With r2SCAN+rVV10, we obtain for AgPN₂ (space group #122) a D_calc of 6.33 g/cm³, a formation energy with respect to competing phases of 86 meV/atom and an E_coh of 4.30 eV per atom.